Computed values

- α-quartz silicon dioxide [P3<sub>2</sub>21], Na interstitial defect neighboring a Ge atom occupying a Si lattice site, charge +1, atom: O with 1 Si at 1.64 Å, 1 Ge at 1.76 Å and 1 Na at 2.39 Å, 1.8 Å from the defect: DFT (r2SCAN) ground-state Bader charge of O -1.48 e, defect-induced change in the Bader charge on oxygen 0.15 e
- monoclinic HfO2 [P21/c], Si on Hf's site next to Si on Hf's site, charge 0: DFT (r2SCAN) O Bader charge (one atom, 1.4 Å from the defect center) -1.46 e, O Bader charge (one atom, 1.9 Å from the defect center) -1.43 e, ⟨q<sub>Bader</sub>⟩ over 2 O atoms at 2.1 Å from the defect centre -1.46 e, O Bader charge (one atom, 2.4 Å from the defect center) -1.52 e, Hf Bader charge (one atom, 2.7 Å from the defect center) 2.65 e, O Bader charge (one atom, 2.9 Å from the defect center) -1.48 e